First-principles data

PET-OMat-S+D3(BJ) (machine-learned potential) predicts that Zr$_3$S$_2$Se$_4$ [No. 146] (under uniaxial strain of -1% in the [0001] direction) has a strain energy of 0.433 meV per atom and a uniaxial stress (tension positive) of -0.578 GPa.

PET-OMAD-S (machine-learned potential) gives wurtzite indium arsenide [No. 186] (-4.5% (0001) biaxial strain) a strain energy of 42.79 meV per atom and an average in-plane stress (tensile positive) of -5.691 GPa.

DFT-PBEsol predicts that BeHg$_3$TeS$_3$ [No. 160] (under uniaxial strain of -0.8% in the [1$\bar{1}$00] direction) has a strain energy of 0.231 meV per atom and a uniaxial stress (tension positive) of -0.385 GPa.

DFT-PBEsol gives Rb2HgGeSe4 [I-42m] (-1.5% biaxial strain in the (100) plane) a strain energy of 2.280 meV per atom and an average in-plane stress (tensile positive) of -0.859 GPa.

DFT (r2SCAN) predicts that MgSc$_2$Pd$_3$ [No. 123] (under uniaxial strain of +1.2% in the [110] direction) has a strain energy of 1.095 meV per atom and a uniaxial stress (tension positive) of 1.578 GPa.

N12 predicts that InAlPAs [No. 156] (under uniaxial strain of -4.5% in the [1$\bar{1}$00] direction, other dimensions fixed) has a strain energy of 19.91 meV per atom and a uniaxial stress (tension positive) of -6.047 GPa.

DFT-PBEsol gives MgCd2S2Te [P3m1] (+3% biaxial strain in the (0001) plane) a strain energy of 12.17 meV per atom and an average in-plane stress (tensile positive) of 2.452 GPa.

DFT-PBEsol predicts that CsH$_2$N [No. 8] (+1% (100) biaxial strain) has a strain energy of 0.207 meV per atom and an average in-plane stress (tensile positive) of 0.174 GPa.

DFT-PBEsol predicts that RbMg$_4$P$_2$As [No. 123] (under uniaxial strain of +2.4% in the [100] direction) has a strain energy of 3.528 meV per atom and a uniaxial stress (tension positive) of 1.917 GPa.

DFT (r2SCAN) gives Cs$_2$KRbAu$_4$Se$_4$ [No. 44] (under uniaxial strain of -1% in the [100] direction) a strain energy of 0.421 meV per atom and a uniaxial stress (tension positive) of -0.396 GPa.

PET-OMAD-S (machine-learned potential) predicts that Al$_3$PAs$_2$ [No. 156] (under uniaxial strain of -1% in the [1$\bar{1}$00] direction) has a strain energy of 0.709 meV per atom and a uniaxial stress (tension positive) of -1.020 GPa.

DFT (r2SCAN) gives InAl$_5$AsSb$_5$ [No. 156] (+3% (11$\bar{2}$0) biaxial strain) a strain energy of 18.61 meV per atom and an average in-plane stress (tensile positive) of 3.286 GPa.

MACE-MPA-0+D3(BJ) (machine-learned potential) gives MgYScHfO$_6$ [No. 146] (-1.2% (0001) biaxial strain) a strain energy of 3.552 meV per atom and an average in-plane stress (tensile positive) of -3.940 GPa.

rVV10 predicts that SnGeBi$_2$Te$_5$ [No. 160] (under uniaxial strain of +0.8% in the [1$\bar{1}$00] direction) has a strain energy of 0.310 meV per atom and a uniaxial stress (tension positive) of 0.335 GPa.

PBEsol+D4 predicts that wurtzite GaN [P63mc] (+4.5% shear strain between [1-100] and [11-20]) has a strain energy of 7.701 meV per atom and a τ$_{shear}$ of 4.898 GPa.

DFT-PBEsol gives Ba2BiTaO6 [C2/m] (-1% uniaxial strain along [001]) a strain energy of 0.804 meV per atom and a uniaxial stress (tension positive) of -1.654 GPa.

DFT-PBEsol gives ordered Zn$_{0.5}$Hg$_{0.5}$Te [No. 156] (+3% (11$\bar{2}$0) biaxial strain) a strain energy of 13.04 meV per atom and an average in-plane stress (tensile positive) of 2.235 GPa.

r2SCAN+rVV10 predicts that MgTe (magnesium telluride) [No. 166] (under uniaxial strain of +2% in the [11$\bar{2}$0] direction, other dimensions fixed) has a strain energy of 2.245 meV per atom and a uniaxial stress (tension positive) of 1.107 GPa.

optB88-vdW predicts that ordered Mg$_{0.5}$Zn$_{0.5}$O [No. 123] (under uniaxial strain of +3% in the [110] direction) has a strain energy of 5.721 meV per atom and a uniaxial stress (tension positive) of 6.041 GPa.

optB86b-vdW predicts that VMnAl$_2$ [No. 216] (under uniaxial strain of -1% in the [110] direction) has a strain energy of 0.654 meV per atom and a uniaxial stress (tension positive) of -1.607 GPa.

PET-MAD-S 1.6 (machine-learned potential) gives Y$_2$In$_2$AlN$_5$ [No. 166] ([0001]–[11$\bar{2}$0] shear strain: +1.5%) a strain energy of 0.796 meV per atom and a τ$_{shear}$ of 1.375 GPa.

Stillinger-Weber (force field) predicts that wurtzite zinc sulfide (under uniaxial strain of -3% in the [1$\bar{1}$00] direction) has a strain energy of 4.106 meV per atom and a uniaxial stress (tension positive) of -2.366 GPa.

r2SCAN+D3(BJ) gives cubic zirconium(IV) nitride (+1% (110) biaxial strain) a strain energy of 2.667 meV per atom and an average in-plane stress (tensile positive) of 3.775 GPa.

r2SCAN+D3(BJ) gives ScSb$_2$Se$_2$S$_2$Br [No. 12] (under uniaxial strain of +2% in the [010] direction) a strain energy of 2.493 meV per atom and a uniaxial stress (tension positive) of 1.596 GPa.

DFT (LDA) gives PtS [P42/mmc] (+2% uniaxial strain along [100], other dimensions held) a strain energy of 4.926 meV per atom and a uniaxial stress (tension positive) of 4.309 GPa.

PET-OMat-S+D3(BJ) (machine-learned potential) gives trigonal selenium (+4.5% biaxial (0001) strain at constant perpendicular cell length) a strain energy of 11.71 meV per atom and an average in-plane stress (tensile positive) of 1.395 GPa.

optB88-vdW gives HgP2 [Pna21] (+0.75% uniaxial strain along [001]) a strain energy of 0.237 meV per atom and a uniaxial stress (tension positive) of 0.437 GPa.

rigid-ion Morse (force field) gives ordered Sn$_{0.5}$Si$_{0.5}$O$_2$ [No. 65] (under uniaxial strain of +1% in the [001] direction) a strain energy of 0.946 meV per atom and a uniaxial stress (tension positive) of 2.985 GPa.

DFT-PBEsol gives ordered MgS$_{0.5}$Se$_{0.5}$ [No. 115] (under uniaxial strain of +2.4% in the [001] direction) a strain energy of 1.149 meV per atom and a uniaxial stress (tension positive) of 0.668 GPa.

PET-OMat-S (machine-learned potential) gives NiCuAl [No. 63] (+2.4% (010) biaxial strain) a strain energy of 10.82 meV per atom and an average in-plane stress (tensile positive) of 5.765 GPa.

DFT (r2SCAN) predicts that γ-Ge$_2$SiN$_4$ (+3% biaxial (111) strain at constant perpendicular cell length) has a strain energy of 35.52 meV per atom and an average in-plane stress (tensile positive) of 18.92 GPa.

DFT-PBEsol predicts that ScInSe$_2$ [No. 194] (+2% biaxial (0001) strain at constant perpendicular cell length) has a strain energy of 5.980 meV per atom and an average in-plane stress (tensile positive) of 1.918 GPa.